r2SCAN+rVV10 run on monoclinic (P21/c) ZrO2 with Pb on 9.38% of the cation sites and compensating vacancies on 4.69% of the O sites, stress-free, one quasi-random Zr29Pb3O61 cell finished: mean net Bader charge of Pb = 1.36 e, mean net Bader charge of Zr = 2.67 e, mean net Bader charge of O = -1.33 e
r2SCAN+rVV10 run on centrosymmetric orthorhombic (Pbcn) HfO₂ with Pb dopants on 6.25% of the metal sites and dopant-compensating vacancies on 3.12% of the O sites, stress-free, one quasi-random Hf30Pb2O62 cell finished: mean net Bader charge of Pb = 1.37 e, mean net Bader charge of Hf = 2.73 e, mean net Bader charge of O = -1.36 e